DFT results

According to r²SCAN, the (10-10) surface of HgHf4N3 (space group P63/mmc) has a surface energy σ of 1.94 J m-2. At the r2SCAN+rVV10 level, K<sub>2</sub>Pb(SeO<sub>4</sub>)<sub>2</sub> (space group R-3m) shows a mass per unit volume of 4.91 g/cm3, a formation energy with respect to competing phases of -30 meV/atom and a cohesion energy of 3.94 eV per atom. At the r²SCAN level, a (20-1) slab of Sc<sub>3</sub>PtGe<sub>3</sub> (space group C2/m) shows a surface energy σ of 1.07 J m-2. According to derived from HSE06, and from the study of a defect (r2SCAN, against HSE06's band edges), interstitial H in BaCa<sub>6</sub>O(PO<sub>4</sub>)<sub>4</sub> (space group R-3m) has a H⁺ formation energy at the hydrogen donor level of 1.75 eV. At the r²SCAN level, a (201) slab of L10 PtCd shows a vacuum work function of 4.34 eV. According to r²SCAN, Sc5BSe4 (space group I4/m) has a formation energy per atom of -1.63 eV per atom. At the r2SCAN+U level, V<sub>6</sub>O<sub>13</sub> (space group Cm) shows an incompressibility of 171 GPa. According to r2SCAN+DMFT at 600 K with J = 1.05 eV and a fixed double counting, paramagnetic, Th<sub>6</sub>MnTl<sub>2</sub> (space group P-62m) (j: 1.05, double counting: fixed, kelvin: 600) has a theoretical paramagnetic-phase band gap from dynamical mean-field theory of 0.0 eV, a largest persistent on-site moment along one axis in the paramagnetic DMFT solution of 1.62 μB and a largest equal-time local moment along one axis in DMFT of 2.67 μB. At the a hydrogen-like model (on r2SCAN+rVV10's band mass) level, Br at the Te position in tetradymite-type Bi<sub>2</sub>TeSe<sub>2</sub> (remark: a hydrogen-like estimate) shows a depth of the defect donor level from the conduction band edge (HSE06 hybrid functional) of 0.00 eV and a distance of the deepest charge transition level from the closer band edge, calculated with HSE06 of 0.00 eV. According to HSE06, as a correction to r2SCAN, the (110) surface of LiSi2N3 (space group Cmc21) has a HSE06 ionization potential of 6.32 eV and a HSE06 electron affinity of -0.19 eV. At the r²SCAN level, Pd3AuBi8 (space group R-3) shows an incompressibility of 76 GPa. According to r²SCAN, LaIr<sub>2</sub>O<sub>6</sub> (space group P-31m) has a highest magnetic moment on any atom of 0.63 μB, a μ<sub>0M</sub> of 0.00 T and an energy advantage of parallel spin alignment over the best alternative arrangement of -7 meV per magnetic atom. At the r²SCAN level, antiperovskite Mn3NiN (space group Pm-3m) shows an incompressibility of 137 GPa. According to r²SCAN, Ba<sub>24</sub>CuSn<sub>7</sub>O<sub>40</sub> (space group I-4) (remark: the magnetic order is undecided) has a highest magnetic moment on any atom of 0.89 μB, a μ<sub>0M</sub> of 0.03 T, an abs((N_↑ − N_↓)/(N_↑ + N_↓)) at E<sub>F</sub> of 98 % and an energy advantage of parallel spin alignment over the best alternative arrangement of 1 meV per magnetic atom. According to r²SCAN, Ba<sub>15</sub>ZnO<sub>4</sub>F<sub>24</sub> (space group Cm) has a net spin moment of 0.00 Bohr magnetons per atom. At the r²SCAN level, a (201) slab of Th<sub>2</sub>FeB<sub>10</sub> (space group Pbam) (treated as non-magnetic) shows a vacuum work function of 3.80 eV. At the r²SCAN level, Nb7B4C4 (space group Immm) shows an elongation of the Wulff shape of 1.02, a Wulff shape flatness of 1.41, a Wulff area fraction of the main facet family of 62 %, a Wulff-averaged surface energy of 1.959 J m-2, an E<sub>f</sub> of a 5 nm nanoparticle of -0.561 eV per atom and an ECS sphericity of 0.83. At the RPBE level, the (10-1) surface of K4CrO4 (space group P-1) (slab: large) (remark: relaxed again into space group C2/c, with a volume 13% larger than its try's) shows a ΔE_OH* (RPBE) of -1.44 eV, a ΔE_OOH* (RPBE) of 1.63 eV and an E<sub>ads</sub>(OH) − E<sub>ads</sub>(OOH) (RPBE) of -3.075 eV. At the r²SCAN level, Mg36TcIr17 (space group P4/mmm) shows a net spin moment of 0.00 Bohr magnetons per atom. According to r2SCANh, Sr<sub>4</sub>TiSn<sub>5</sub>O<sub>16</sub> (space group Cm) has a theoretical energy gap of 3.52 eV. At the r2SCAN+rVV10 level, Ni<sub>5</sub>SbSe<sub>2</sub> (space group I4/mmm) shows an incompressibility of 58 GPa. At the r²SCAN level, BaPb(BO<sub>3</sub>)<sub>2</sub> (space group R-3) shows a theoretical energy gap of 2.49 eV. At the r²SCAN level, a (001) slab of MgPt<sub>5</sub>As (space group P4/mmm) shows a vacuum work function of 5.20 eV. According to GGA-PBEsol, hexagonal WC has a formation energy per atom of -0.24 eV per atom. Experiment gives it a formation enthalpy of -38 kJ/mol, or -0.197 eV/atom (298 K).